DFT results

| Compound | Symmetry | System | Functional | Remark | E_form [eV] |
|---|---|---|---|---|---|
| CdSiAs2 | P-4m2 | neutral Cd-on-As antisite, 32-atom cell, from the pure elements | PET-OMat-S (machine-learned potential) | - | 0.9 |
| Ca₄MgSe₅ | R3̄m | Seᵢ× defect, 40-atom supercell, elemental reference states | r2SCAN | - | 2.0 |
| LuF3 | Pm-3m | neutral Lu interstitial, 32-atom cell, Lu-rich | HSE06 | - | 4.5 |
| Hf₃Cu₄Si₂ | P6̄2m | Hf_Cu× defect (12-fold site), 27-atom supercell, elemental reference states | PBEsol | - | 1.4 |
| Ca₃Cu₂Ga₉ | C2/m | V_Ga× defect (8-fold site), 28-atom supercell, elemental reference states | SOGGA | doubtful: it includes the strain energy of another functional's geometry | 1.5 |
| Ga₃PAsSb | P1 | Cuᵢ× defect, 24-atom supercell, elemental reference states | SOGGA | doubtful | 1.5 |
| La₂Mn₃ZnGe₄ | P4̄m2 | V_La× defect, 30-atom supercell, elemental reference states | PBEsol | - | 4.2 |
| HfMnO₄ | P2/c | V_Mn× defect, 24-atom supercell, elemental reference states | PBEsol | not the ground state | 8.7 |
| Ca6NbO8 | Fm-3m | neutral Ca vacancy, 30-atom cell, from the pure elements | SevenNet-l3i5 (machine-learned potential) | - | 0.9 |
| Sr3ZrAl2O9 | P-3m1 | neutral O vacancy (next to 1 Al and 1 Zr), 45-atom cell, from the pure elements | PBEsol | - | 0.2 |
| scandium sesquiselenide | R3̄ | Scᵢ× defect, 40-atom simulation cell, Sc-rich chemical potentials | HSE06 | doubtful: it includes the strain energy of another functional's geometry | -1.1 |
| La2Pd4NiSb3 | P-4m2 | neutral Pd vacancy (site 2 of 3), 30-atom cell, from the pure elements | PBEsol | - | 1.1 |
| Ba₉SrCa₂ | P4/mmm | Oᵢ× defect, 24-atom supercell, elemental reference states | PBEsol | doubtful: two programs disagree under PBEsol | -5.1 |
| SrAu₆Ga₄ | P6̄m2 | V_Au× defect (4-fold site), 33-atom supercell, elemental reference states | LDA | doubtful: it includes the strain energy of another functional's geometry | 1.3 |
| K2NaCdF6 | I4/m | neutral F vacancy (4-fold site), 30-atom cell, from the pure elements | r²SCAN+SOC | - | 0.6 |
| NaCd2GaO4 | I-42m | neutral O interstitial, 40-atom cell, from the pure elements | PBEsol | - | 1.2 |
| MgZn₆O₇ | Imm2 | V_O× defect (site 2 of 4), 28-atom supercell, elemental reference states | HSE06 | doubtful: it includes the strain energy of another functional's geometry | 4.5 |
| Ti2WIn | P4/mmm | neutral Ti-on-In antisite, 32-atom cell, from the pure elements | r2SCAN | - | 1.2 |
| Mo₁₂PtAg₂Al | P2/m | Mo_Ag× defect (site 2 of 2), 32-atom supercell, elemental reference states | r²SCAN+rVV10 | - | -1.3 |
| AuCu₂AlS₄ | I4̄2m | S_Au× defect, 32-atom supercell, elemental reference states | MS-PBEl | doubtful: it includes the strain energy of another functional's geometry | 1.4 |
| Y₂Pt₂Pd₄B | I4/mmm | Hᵢ× defect, 36-atom supercell, elemental reference states | PET-MAD-S 1.6 (machine-learned potential) | - | 0.6 |
| TiVGe | I4/mmm | v_Ge× defect, 30-atom supercell, elemental reference states | HSE06 | doubtful: it includes the strain energy of another functional's geometry | 4.2 |
| La₂Au₃AgAl₄ | P4̄m2 | V_La× defect, 30-atom supercell, elemental reference states | r2SCAN | - | 4.2 |
| SrMgGaGe2 | I-4m2 | neutral Mg vacancy, 25-atom cell, from the pure elements | HSE06 | doubtful: it includes the strain energy of another functional's geometry | 1.2 |